Computed values

rev-vdW-DF2 predicts that a substitutional W atom in the top layer of Ru(10$\bar{1}$0) has a W height above the topmost atoms of the clean surface of 0.02 Å, an off-site displacement of W of 0.02 Å, a W–Ru nearest-neighbour distance of 2.61 Å, an AIM atomic charge q_W of 0.63 e and a maximal displacement magnitude among host atoms of 0.05 Å.

rev-vdW-DF2 predicts that W_Mo in MoSi$_2$(112) (tetragonal, Si-terminated, site depth 3.1 Å) has a W height above the topmost atoms of the clean surface of -3.07 Å, an off-site displacement of W of 0.00 Å, a W–Si nearest-neighbour distance of 2.60 Å, a W–Mo nearest-neighbour distance of 3.17 Å, an AIM atomic charge q_W of 0.06 e and a maximal displacement magnitude among host atoms of 0.06 Å.

rev-vdW-DF2 predicts that the Si-terminated NbSi$_2$(10$\bar{1}$2) surface with one Si atom at 1.9 Å depth replaced by W has a W height above the topmost atoms of the clean surface of -1.94 Å, an off-site displacement of W of 0.18 Å, a W–Nb nearest-neighbour distance of 2.60 Å, a W–Si nearest-neighbour distance of 2.61 Å, an AIM atomic charge q_W of -0.11 e and a maximal displacement magnitude among host atoms of 0.19 Å.

rev-vdW-DF2 gives substitutional W at the Ni site 0.7 Å below the Si-terminated NiSi$_2$(111) surface a W height above the topmost atoms of the clean surface of -0.47 Å, an off-site displacement of W of 0.25 Å, a W–Si nearest-neighbour distance of 2.48 Å, an AIM atomic charge q_W of -0.06 e and a maximal displacement magnitude among host atoms of 0.37 Å.